Computed values

We ran DFT-HSE06 on the point defect Bi_{Sb} in cubic AuSnSb (F-43m) (1 of 8 replaced) and found that its density of states within about 0.4 eV of the Fermi level is 0.317 states/eV per atom.
When Ti substituting for Ta in Ta2Sn (I4/mmm) (1 in 18) is calculated with DFT-r2SCAN, the density of states within about 0.4 eV of the Fermi level is 0.461 states/eV per atom.